DFT-r2SCAN predicts that the coincidence interface of W(110) with Al-terminated α-Al2O3(0001) (periodic interface cell with 11:4 surface cells, 7.1° between the lattices, Al₂O₃ strain 3% × -3.4%) (remark: an idealized interface; the partner is strained, as a thick film wouldn't be) has a minimum interfacial W-Al distance of 2.77 angstrom and a minimum interfacial W-O distance of 2.07 angstrom.